DFT results

[DFT-r2SCAN] Li2 Pb2 Te3 (space group P-3m1): heat of formation = -0.74 eV per atom
[r²SCAN+rVV10] I2 Se1 Y2 (space group P-3m1): heat of formation = -1.75 eV per atom
[DFT-r2SCAN] Al1 Cd1 Zr3 (space group Cmmm): heat of formation = -0.28 eV per atom
[DFT-r2SCAN] Cs1 F1 O2 Se1 (space group Cm): heat of formation = -1.68 eV per atom
[r²SCAN+rVV10] Bi2 Li3 Y1 (space group P-3m1): heat of formation = -0.81 eV per atom
[optB86b-vdW] TlBiS2 (space group P63/mmc): heat of formation = -0.47 eV per atom
[r²SCAN+rVV10] H2 S1 Si2 (space group Cmcm): heat of formation = -0.15 eV per atom
[r²SCAN+rVV10] Pd1 Pt2 Rb2 Te4 (space group Fmmm): heat of formation = -0.68 eV per atom
[r²SCAN+rVV10] Al1 Au1 Ca1 (space group Pnma): heat of formation = -0.73 eV per atom
[DFT-r2SCAN] Cs1 La1 Nb2 O7 (space group Pmc2_1): heat of formation = -3.11 eV per atom
[DFT-r2SCAN] Au1 Cu2 P1 Se4 (space group Pmn2_1): heat of formation = -0.12 eV per atom
[r²SCAN+rVV10] Br4 I1 K1 (space group I4/mcm): heat of formation = -0.72 eV per atom
[DFT-PBEsol] Al1 Mg2 Ru2 (space group I4/mmm): heat of formation = -0.16 eV per atom
[rev-vdW-DF2] F2 I4 Mo1 (space group I4/mmm): heat of formation = -0.86 eV per atom
[optB86b-vdW] YBiTe3 (space group R3m): heat of formation = -0.82 eV per atom
[DFT-r2SCAN] SrMgBi2 (space group P4/nmm): heat of formation = -0.72 eV per atom
[DFT-r2SCAN] antiperovskite Ce3AlN: heat of formation = -0.88 eV per atom
[DFT-r2SCAN] Ir3 P4 Rh4 (space group P-6m2): heat of formation = -0.47 eV per atom
[DFT-HSE06] Ag2 Se1 (space group Cmcm): heat of formation = -0.17 eV per atom; vs observed: Ag2 Se1 (P212121): formation enthalpy = -38 kJ/mol (298 K)
[DFT-PBEsol] Ge2 Li3 Mg1 Pt2 (space group R3m): heat of formation = -0.63 eV per atom
[DFT-r2SCAN] La3 Li2 O6 (space group Fmmm): heat of formation = -2.99 eV per atom
[DFT-r2SCAN] H2 Tc1 (space group Fm-3m): heat of formation = 0.16 eV per atom
[r²SCAN+rVV10] Li4 Pd1 Pt3 (space group P-6m2): heat of formation = -0.54 eV per atom
[DFT-r2SCAN] LiBH4 (space group P213): heat of formation = -0.36 eV per atom; vs observed: LiBH4 (Pnma): formation enthalpy = -190.8 kJ/mol (298 K)